Computed values

HSE06-D3(BJ)//r2SCAN+rVV10 predicts that the reaction Si-H* + SnCl4 → Si-Cl* + SnHCl3 on H-terminated Si(100)-(2×1), one H per surface dimer atom (1.18 nm² supercell) (remark: r2SCAN+rVV10 missed its lab check on barriers) has a barrier height measured from the adsorbed state of 1.04 eV and an E_TS − E(separated reactants) of 0.47 eV. rev-vdW-DF2//r2SCAN+rVV10 predicts that the reaction C6H15OSi* + H* → C6H16OSi at a full inhibitor layer of butyl(dimethylamino)dimethylsilane (bound by SiMe2(nBu)(NMe2) + H* → SiC6H15* + C2H7N; 0.7 per nm²) on methylated amorphous SiO₂ as a model for SiOCH, with 2.8 Si–CH₃ nm⁻² and 1.4 OH nm⁻² (1.45 nm² supercell) (remark: r2SCAN+rVV10 missed its lab check on layers' densities and losses; from a constrained structure, not a true saddle; one patch of a glass that a learned potential made; the products lie above the transition state; the saddle may be that of another motion; the slab may have a lower form) has a kinetic barrier of 5.33 eV. r2SCAN+rVV10 predicts that the reaction SiH4(g) → SiH3* + H* (dissociative adsorption; SiH3 goes to the As atom and H to the Ga atom) at the two atoms of one dimer (bare Ga and bare As) on GaAs (001) (clean, c(4x4) alpha phase) (middle dimer in its block, cell area 1.28 nm²) (remark: this method missed its lab check on barriers) has a ΔE‡ (from the adsorbed state) of 1.06 eV, a saddle-point energy relative to the separated reactants of 0.72 eV, an activation energy of the reverse reaction of 1.25 eV and an overall energy barrier (largest rise from any state to a later one) of 1.06 eV. r2SCAN+rVV10 gives the reaction Zr-O + H2O → Zr-OH + H-O of one molecule with one Zr-O bond in Zr₂Al₂O₇ glass (single 2.18 Å bond picked for low TS energy, attacked Zr 6-fold coordinated by O, leaving O 3-fold coordinated by Zr with its other bonds at 104° and 133° to this one) (remark: barely checked against measurements; a learned potential made the glass; other bonds change too; probably about 0.2 eV too low, to judge by coupled cluster on molecules; the search is unsure in glasses with a metal; includes the molecule's move from another atom, where it may react more easily; next to no barrier is left with zero-point energy; the attacked bond doesn't fully break; a higher saddle may lie on the way) a ΔE‡ relative to the molecule's lowest minimum beside the bond of 0.01 eV. rev-vdW-DF2//r2SCAN+rVV10 gives the reaction Ge (adatom) + Si (top layer) → Ge (top layer) + Si (adatom) (an adatom's exchange into the top layer) on clean Si₀.₅Ge₀.₅(001)-(2×1) with a_in-plane = a_Si (ε = −2.0%) (2.36 nm² surface cell) (remark: not checked against measurements; one random arrangement of the alloy) an activation energy barrier (E_a) of 1.07 eV and an activation energy of the reverse reaction of 0.75 eV. optB88-vdW//r2SCAN+rVV10 gives the reaction Ru(EtCp)(dmpd) → C14H19Ru* + H* (by C-H scission; Ru(EtCp)(dmpd) = (2,4-dimethylpentadienyl)(ethylcyclopentadienyl)ruthenium) on Cu₂O(100) with 5.6 bridging OH/nm² (model of native copper oxide) (1.43 nm² supercell) (remark: r2SCAN+rVV10 missed its lab check on barriers; crowded by its periodic images) a barrier height measured from the adsorbed state of 1.60 eV. HSE06-D3(BJ)//r2SCAN+rVV10 predicts that the reaction SiMe2Cl2 → SiC2H6Cl* + Cl* (SiMe2Cl2 = dichlorodimethylsilane) on amorphous Si₃N₄ film surface with NH₂ and NH site densities of 4.3 and 4.3 nm⁻², respectively (1.16 nm² supercell) (remark: r2SCAN+rVV10 missed its lab check on barriers; its edge-sharing tetrahedra may be unusually reactive; one patch of a glass that a learned potential made; the slab has a lower form) has a barrier height measured from the adsorbed state of 0.88 eV and an E_TS − E(separated reactants) of 0.10 eV. optB88-vdW//r2SCAN+rVV10 gives the reaction [C6H5N]H* + CoCp2 → [C6H5N]Co(C5H5)* + CpH (CoCp2 = bis(cyclopentadienyl)cobalt) at a full inhibitor layer of aniline (bound by aniline → C6H6N* + ½ H2; 2.0 per nm²) on bare Co(0001) (1.47 nm² cell) (remark: not checked against measurements; a spectator ligand has slipped on or left its metal; its electronic state is in doubt) a barrier height measured from the adsorbed state of 1.73 eV. ωB97M-V//r2SCAN+rVV10 predicts that the reaction Mo(CO)6 → Mo(CO)5* + CO on amorphous InGaZnO₄ with 6.9 OH per 100 Å² of surface (1.16 nm² supercell) (remark: r2SCAN+rVV10 missed its lab check on barriers; one patch of a glass that a learned potential made; the slab has a lower form) has a barrier height measured from the adsorbed state of 1.13 eV and an E_TS − E(separated reactants) of 0.36 eV. ωB97M-V//r2SCAN+rVV10 gives the reaction aniline → NHPh* + H* (by N-H scission) on wurtzite ZnO(0001) surface hydroxylated with 5.6 OH/nm² at bridging sites (1.08 nm² supercell) (remark: r2SCAN+rVV10 missed its lab check on barriers; includes a rearrangement of the surface; the polar slab has an unscreened field) a barrier height measured from the adsorbed state of 0.53 eV. rev-vdW-DF2//r2SCAN+rVV10 gives the reaction O-H* + AlMe2(OiPr) → O-AlMe2* + iPrOH (first ligand exchange) on hydroxylated α-Al2O3(0001), with 15.3 bridging OH per nm² (1.37 nm² supercell) (remark: r2SCAN+rVV10 missed its lab check on barriers) an intrinsic activation energy (adsorbed state to transition state) of 0.54 eV, a relative energy of the TS (separated reactants = 0) of -1.50 eV, a reverse barrier from the adsorbed products of 0.32 eV and an overall activation energy (maximum energy increase from any state to any later state, including desorption) of 1.50 eV. RPBE//r2SCAN+rVV10 predicts that the etch step *SnF + HF(g) → *SnF-F + H (on 1 O) (HF splitting its H-F bond) on fluorinated rutile SnO2(110), with 4.7 terminal F and 4.7 bridging F per nm² (1.29 nm² surface cell) (remark: not checked against measurements; sensitive to the slab's thickness) has a barrier height ΔE‡ above the adsorbed pre-reaction complex of 1.94 eV, a relative TS energy (separated reactants = 0) of 1.94 eV and a reverse barrier height of 0.02 eV.